Calculated properties

PBEsol predicts that the band of the antisymmetric Zn-O stretch of O bonded to Hf and two Zn (one mode per cell) at the reacting site before the step O-HfCl3* + H2O → O-HfCl2(OH)* + HCl (earlier: HfCl4 binds at O-H and loses Cl as HCl) on amorphous InGaZnO₄ with 6.9 OH/nm² (1.2 nm² per periodic cell) (remark: not checked against measurements; one small patch, and a learned potential made the glass; other bonds also changed, which the equation doesn't show) has an infrared intensity I⊥ (per cell, field perpendicular to the surface plane) of 3.9 km/mol.
PBEsol predicts that the band of the torsion of OH bonded to Si (mixed with the bend of OH bonded to Hf; the higher in wavenumber of 2 such; one mode per cell) at the reacting site before the step O-Hf(C5H5)(OH)2* + H2O → O-Hf(OH)3* + CpH (earlier: HfCp(NMe2)3 binds at O-H and loses NMe2 as HNMe2, then H2O replaces the grafted group's NMe2 with OH, releasing HNMe2 (twice)) on hydroxylated (101) face of α-cristobalite SiO₂ with 4.9 OH nm⁻² present as single silanols (1.6 nm² per periodic cell) (remark: such values missed their lab check in r2SCAN+rVV10) has a harm. freq. of 922 1/cm.